crystal & case & theory & remark & minimum F-W distance [Å] & ⟨q$_{Bader}$⟩ of solute F [e] & mean volume of the Voronoi polyhedra centred on solute fluorine atoms [Å^3] \\
\hline
fluorine at the asymmetric Σ75 (3 $\bar{4}$ 0)/(2 $\bar{1}$1 10) grain boundary with 52.2° misorientation in body-centered cubic tungsten & lowest arrangement found, 2.66 solute atoms per nm² & r2SCAN & the solute changed the boundary's structure & 2.06 & -0.76 & 13.2 \\